compound & space group & case & theory & remark & result \\
\hline
tetragonal WSi2 & I4/mmm & (001) surface, 15.7 Å film & r2SCAN & - & density of electronic states g(E) within roughly 0.2 eV on either side of the Fermi level 0.255 states/eV per atom \\
ordered ZrSe$_{1.5}$Te$_{0.5}$ & Cm & - & PBE+D3(BJ) & doubtful & density of electronic states g(E) within roughly 0.2 eV on either side of the Fermi level 0.149 states/eV per atom \\
Heusler TiCo$_2$Mn & Fm$\bar{3}$m & (110) surface plane, d$_{slab}$ = 6.2 Å & r2SCAN & doubtful & density of electronic states g(E) within roughly 0.2 eV on either side of the Fermi level 0.647 states/eV per atom; spin polarization near the Fermi level -37.37 %; largest atomic spin magnetic moment 3.779 μB \\
NiIn2 & I4/mcm & (101) surface, 6.3 Å film & PBE & doubtful & density of electronic states g(E) within roughly 0.2 eV on either side of the Fermi level 0.638 states/eV per atom \\
Pt2Mo-type VNi2 & Immm & (001) surface, 11.3 Å film & PBE & - & density of electronic states g(E) within roughly 0.2 eV on either side of the Fermi level 1.258 states/eV per atom \\
BaSn & Cmcm & (001) surface plane, d$_{slab}$ = 9.5 Å & PBE & - & density of electronic states g(E) within roughly 0.2 eV on either side of the Fermi level 0.947 states/eV per atom \\
TiGeSi & Fdd2 & (010) surface plane, d$_{slab}$ = 6.5 Å & rev-vdW-DF2 & - & density of electronic states g(E) within roughly 0.2 eV on either side of the Fermi level 0.992 states/eV per atom \\
rock-salt YBi & Fm-3m & - & vdW-DF-cx & - & density of electronic states g(E) within roughly 0.2 eV on either side of the Fermi level 0.148 states/eV per atom \\
TiP (titanium phosphide) & P6$_3$/mmc & (11$\bar{2}$0) surface plane, d$_{slab}$ = 8.6 Å & LDA & - & density of electronic states g(E) within roughly 0.2 eV on either side of the Fermi level 0.694 states/eV per atom \\
BaFe2S3 & Cmcm & (110) surface, 13.6 Å film & PBE & doubtful & density of electronic states g(E) within roughly 0.2 eV on either side of the Fermi level 0.674 states/eV per atom \\
Ge$_2$SiC & R3m & (11$\bar{2}$0) surface plane, d$_{slab}$ = 5.3 Å & LDA & - & density of electronic states g(E) within roughly 0.2 eV on either side of the Fermi level 0.394 states/eV per atom \\
Sr2AuC & Cmcm & (001) surface, 5.0 Å film & PBEsol & - & density of electronic states g(E) within roughly 0.2 eV on either side of the Fermi level 1.469 states/eV per atom \\
monoclinic ReSi4V(100) & No. 12 & 15.4 Å slab & LDA & - & density of electronic states g(E) within roughly 0.2 eV on either side of the Fermi level 0.462 states/eV per atom \\
V4GaS8 & F-43m & (001) surface, 14.4 Å film & PBEsol & - & density of electronic states g(E) within roughly 0.2 eV on either side of the Fermi level 0.512 states/eV per atom; spin polarization near the Fermi level 10.32 %; largest atomic spin magnetic moment 1.093 μB \\
In$_2$SbBi & P2$_1$/m & (010) surface plane, d$_{slab}$ = 4.8 Å & PBE & doubtful & density of electronic states g(E) within roughly 0.2 eV on either side of the Fermi level 0.217 states/eV per atom \\
L12 LaPd$_3$ & Pm$\bar{3}$m & (111) surface plane, d$_{slab}$ = 7.3 Å & r2SCAN & - & density of electronic states g(E) within roughly 0.2 eV on either side of the Fermi level 0.433 states/eV per atom \\
NbW2Mo & Cmm2 & (010) surface, 4.5 Å film & revPBE & - & density of electronic states g(E) within roughly 0.2 eV on either side of the Fermi level 0.862 states/eV per atom \\
cementite-type Pd$_3$P & - & (010) surface plane, d$_{slab}$ = 11.1 Å & PBEsol & - & density of electronic states g(E) within roughly 0.2 eV on either side of the Fermi level 0.350 states/eV per atom \\
FeNiB$_2$ & - & thin (010)-oriented layer, slab thickness of about 9 Å, surface indexed in the ordered cell & LDA & - & density of electronic states g(E) within roughly 0.2 eV on either side of the Fermi level 0.463 states/eV per atom \\
In & I4/mmm & (100) surface, 5.0 Å film & PBEsol & doubtful & density of electronic states g(E) within roughly 0.2 eV on either side of the Fermi level 0.558 states/eV per atom \\
Ti & P6/mmm & (10-10) surface, 5.1 Å film & PBE & - & density of electronic states g(E) within roughly 0.2 eV on either side of the Fermi level 1.947 states/eV per atom \\
LaAu & Cmcm & (010) surface, 5.7 Å film & PBE & - & density of electronic states g(E) within roughly 0.2 eV on either side of the Fermi level 1.025 states/eV per atom \\
ordered Hf$_{0.5}$Ti$_{0.5}$Si & P2$_1$/m & (010) surface plane, d$_{slab}$ = 5.6 Å & WC & - & density of electronic states g(E) within roughly 0.2 eV on either side of the Fermi level 0.516 states/eV per atom \\
ordered PdSn$_{0.5}$Ge$_{0.5}$ & Pmn2$_1$ & (100) surface plane, d$_{slab}$ = 5.4 Å & r²SCAN+rVV10 & doubtful & density of electronic states g(E) within roughly 0.2 eV on either side of the Fermi level 0.442 states/eV per atom \\